Simulation summary

Formula, Space group, System, measured, Functional, EA [eV]
WS2, -, sheet, -, LDA, 3.9
β-cristobalite SiO2, I-42d, "(110)-oriented surface, t_film = 5.3 Å", "SiO2 (amorphous): electron affinity 0.9 eV (300 K, approximate)", RPBE+D3, 2.6
GaP, -, "(110)-oriented surface, t_film = 7.7 Å", "electron affinity 3.45 eV (single crystal, (110) face, cleaved surface, approximate preliminary value, photoemission)", PW91, 4.1
Ti2S3Se, Cm, "2D sheet, 1 layer thick", -, LDA, 6.0
GaAlSe3, Cm, "(010)-oriented surface, t_film = 3.8 Å", -, HSE06@PBE, 3.9
AlNbO4, Pbcn, "(010)-oriented surface, t_film = 5.6 Å", -, r²SCAN+rVV10, 3.4
CdI2, -, "Ga replacing Cd in a sheet, 1 of 12 replaced", -, rSCAN, 5.2
Ge2SeTe, Cm, "(010)-oriented surface, t_film = 6.1 Å", -, WC, 4.2
GaSe, -, 2D sheet, -, revPBE, 3.6
Ge2SSe, P21/m, "2D sheet, 1 layer thick", -, MS2, 3.3
GeSi2N4, P21/m, "(010)-oriented surface, t_film = 5.9 Å", -, PBE+D3(BJ), 4.6
Sn3Ge2Si, P3m1, "(11-20)-oriented surface, 4.3 Å thick hydrogen-passivated film", -, PBEsol, 3.4